| crystal | system | functional | remark | ¹⁷O QCC (C_Q) [MHz] |
|---|---|---|---|---|
| a-InGaZnO<sub>4</sub> obtained at a quenching rate of 3 K ps⁻¹ | O atom (bonded to 1 In, 2 Ga and 1 Zn; 3.70 Å from the defect) at an O vacancy (charge +2; the missing O was bonded to 3 In; nearest metals In at 1.9 Å, In at 2.3 Å, In at 2.3 Å, Ga at 3.0 Å and Ga at 3.5 Å) | LAK on r2SCAN geometries | such values missed their lab check; a learned potential made the glass | -1.66 |